Computed values

formula & symmetry & system & theory & remark & surface energy [J/m2] \\
\hline
Fe-Co-Ni compound Fe$_{2}$CoNi & Cm, monoclinic & (010) face, 7.5 Å slab & r²SCAN+rVV10 & doubtful: it includes the strain energy of another functional's geometry & 2.79 \\